Simulation summary

formula & symmetry & method & root-mean-square Fermi speed ⟨v_F²⟩^(1/2) [10⁵ m/s] & a-axis plasma frequency [eV] & plasma frequency along the b axis [eV] & c-axis plasma frequency [eV] \\
\hline
HfTi$_{2}$Sb & Cmcm & r²SCAN & 4.05 & 3.57 & 1.71 & 3.57 \\
NaNb$_{2}$O$_{4}$ & Imm2 & r²SCAN & 2.33 & 2.92 & 0.35 & 2.93 \\
Sc$_{5}$SbSe$_{4}$ & Immm & r²SCAN & 5.53 & 4.57 & 5.16 & 3.96 \\
wilkmanite (Ni3Se4) & C2/m & r²SCAN & 4.18 & 3.48 & 3.18 & 3.23 \\
Ag$_{3}$Al & P6$_{3}$/mmc & r²SCAN & 11.55 & 7.49 & 7.49 & 8.78 \\
Ti$_{2}$Al$_{3}$ & P4/m & r²SCAN & 3.32 & 3.42 & 3.42 & 3.06 \\
Sc2RuCu & P4/mmm & r²SCAN & 5.19 & 4.58 & 4.58 & 6.15 \\
ZrPt & Pm-3m & r²SCAN & 6.07 & 6.93 & 6.93 & 6.93 \\
SrPd$_{2}$Al & Pmmn & r²SCAN & 7.39 & 5.58 & 5.12 & 2.24 \\
ordered PdIn$_{0.5}$Ga$_{0.5}$ & P6$_{3}$/mmc & r²SCAN & 9.62 & 6.73 & 6.73 & 4.24 \\
D0a TiCu$_{3}$ & - & r²SCAN & 3.13 & 3.28 & 4.29 & 3.13 \\
BaLaPb$_{6}$ & P4/mmm & r²SCAN & 8.14 & 5.46 & 5.46 & 5.84 \\
Hf$_{2}$Al & I4/mcm & r²SCAN & 3.40 & 2.99 & 2.99 & 4.67 \\
Ta$_{2}$Pd & Fmmm & r²SCAN & 5.42 & 6.93 & 4.92 & 5.31 \\
Sc$_{3}$NiC$_{4}$ & Immm & r²SCAN & 3.71 & 3.33 & 2.65 & 1.62 \\
Ba2Cd3Bi4 & Cmce & r²SCAN & 5.15 & 4.30 & 1.19 & 1.68 \\
Y$_{3}$ZrN$_{4}$ & R$\bar{3}$m & r²SCAN & 7.34 & 4.50 & 4.50 & 2.74 \\
L12 PdCu$_{3}$ & Pm$\bar{3}$m & r²SCAN & 8.03 & 7.23 & 7.23 & 7.23 \\
RuPt$_{8}$ & I4/mmm & r²SCAN & 4.81 & 5.90 & 5.90 & 6.21 \\